According to DFT-HSE06, AuInO2 [R-3m] has an electron effective mass m* of 0.41 m₀.